Computed values

We ran r2SCAN on HSE06 geometries on B on Ge's site next to a vacancy of Ge in diamond-cubic Ge (space group Fd-3m) (at the measured lattice, charge 0, spin 1/2, about Cs symmetry, nucleus: Ge with 3 Ge at 2.47 to 2.54 Å, 3.61 Å from the atom with the most spin, mean of 2 alike) (remark: sensitive to the k-mesh; rough, as it's sensitive to the k-mesh; the isotropic part lacks core polarization) and found that its isotropic ⁷³Ge hyperfine constant is -33.8 MHz and its ⁷³Ge anisotropic hf coupling A_aniso (A∥ = A_iso + 2A_aniso) is -1.13 MHz.

We ran PBEsol on HSE06 geometries on a vacancy on the Ge sublattice in rutile GeO2 (charge -2, spin 1, about Ci symmetry, nucleus: Ge with 6 O at 1.87 to 1.94 Å, 3.27 Å from the atom with the most spin, mean of 2 alike) (remark: the isotropic part lacks core polarization) and found that its isotropic ⁷³Ge hyperfine constant is 0.86 MHz and its ⁷³Ge anisotropic hf coupling A_aniso (A∥ = A_iso + 2A_aniso) is -0.03 MHz.

We ran HSE06 hybrid DFT on a vacancy on the Si sublattice in zinc-blende SiGe (an ordered alloy, charge -2, spin 1, about C3v symmetry, nucleus: Ge with 4 Si at 2.40 to 2.42 Å, 4.12 Å from the atom with the most spin, mean of 6 alike) (remark: the ground state is unsure; the isotropic part lacks core polarization) and found that its isotropic ⁷³Ge hyperfine constant is -4.96 MHz and its ⁷³Ge anisotropic hf coupling A_aniso (A∥ = A_iso + 2A_aniso) is -0.93 MHz.

When Ge on Si's site next to interstitial Cr in diamond cubic Si (space group Fd-3m) (charge +1, spin 5/2, about C2v symmetry, nucleus: Ge with 4 Si at 2.39 to 2.47 Å and 1 Cr at 2.78 Å, part of the defect, 2.78 Å from the atom with the most spin) is calculated with DD-PBE0 on HSE06 geometries (remark: the isotropic part lacks core polarization), the isotropic ⁷³Ge hyperfine constant is 0.30 MHz and the ⁷³Ge anisotropic hf coupling A_aniso (A∥ = A_iso + 2A_aniso) is -0.75 MHz.

We ran HSE06 hybrid DFT on Ge on N's site in beta-Si3N4 (space group P63/m) (charge +2, spin 1/2, on the N site with 3 Si at a mean 1.73 Å, about C1 symmetry, nucleus: Ge with 1 N at 2.07 Å and 3 Si at 2.23 to 2.35 Å, part of the defect and with the most spin) (remark: this charge is never the stable one; the isotropic part lacks core polarization) and found that its isotropic ⁷³Ge hyperfine constant is 28.3 MHz and its ⁷³Ge anisotropic hf coupling A_aniso (A∥ = A_iso + 2A_aniso) is -27.1 MHz.

When a P–Ge defect pair (P_Si–Ge_Si) in low quartz (SiO2) (charge 0, spin 1/2, about C1 symmetry, nucleus: Ge with 4 O at 1.78 to 2.12 Å, part of the defect and with the most spin) is calculated with HSE06 hybrid DFT (remark: this charge is never the stable one; the isotropic part lacks core polarization), the isotropic ⁷³Ge hyperfine constant is -878 MHz and the ⁷³Ge anisotropic hf coupling A_aniso (A∥ = A_iso + 2A_aniso) is -15.6 MHz.